According to PBE, SbOF in P213 has a D_calc of 4.83 g cm⁻³, a decomposition energy (negative if stable) of 119 meV atom⁻¹ and a crystal binding energy relative to isolated atoms of 3.98 eV atom⁻¹.

At the r2SCAN+rVV10 level, Ti2SbTe2 in P-3m1 shows a D_calc of 6.13 g cm⁻³, a decomposition energy (negative if stable) of 85 meV atom⁻¹, a crystal binding energy relative to isolated atoms of 4.19 eV atom⁻¹ and an electronic density of states at the Fermi level N(EF) of 0.57 per eV per atom.

According to r2SCAN, Cr5RbTe6Se2 in C2/m has a volume of 26 Å³ per atom.

At the HSE06 level, MgSrC4 in R32 shows a calculated Eg^dir of 3.89 eV.

At the HSE06 level, BiMgCs in P4/nmm shows a calculated Eg^dir of 1.11 eV.

At the r2SCAN level, MnKS2 in I-4m2 shows a D_calc of 2.83 g cm⁻³, a decomposition energy (negative if stable) of 120 meV atom⁻¹, a crystal binding energy relative to isolated atoms of 3.56 eV atom⁻¹ and an electronic density of states at the Fermi level N(EF) of 0.41 per eV per atom.

According to PBE, WCuCsSe4 in I-4 has a volume of 32 Å³ per atom.

At the PBE level, RhPr2Ge2 in C2/m shows a volume of 23 Å³ per atom.

According to a study of an altermagnet's splitting in HSE06 (with r2SCAN's k-mesh correction), LiMnCrF6 in P42nm (remark: from a coarse k-mesh) has a HSE06 mean altermagnetic band splitting of 0.060 eV.

At the PBEsol, at 300 K with vibrations level, Ni6Zr5Mg4 in Amm2 shows a vibrationally corrected PBEsol equilibrium volume at 300 K of 16.84 Å³ per atom.

At the r2SCAN+rVV10 level, V4Cs2O11 in C2 shows a volume of 15 Å³ per atom.

According to PBE force theorem, Co2FeTi in Fm-3m (transition: Curie) has a paramagnetic Curie temperature θp (force theorem) of 1313 K, a spin-wave bandwidth (magnetic force theorem) of 625 meV and a coefficient D of the long-wavelength magnon dispersion ħω ≈ Dq² from the force theorem of 530 meV Å².

At the r2SCAN level, AlPt2Ca5 in I4/mcm shows a magnetization M of 0.0 Bohr magnetons per atom.

According to r2SCAN, LaNi8BeSi4 in I4/mcm has a volume of 12 Å³ per atom.

According to r2SCAN, CoScH4 in Cmcm has a largest atomic magnetic moment of 1.01 μ_B, a saturation magnetization of 0.00 T, an absolute spin polarisation at the Fermi level of 0.0 % and an energy of the lowest non-ferromagnetic order relative to the ferromagnetic state of -61 meV per magnetic atom.

According to HSE06, HgPbOCl2 in Pmma has a ΔEf of -0.8 eV atom⁻¹.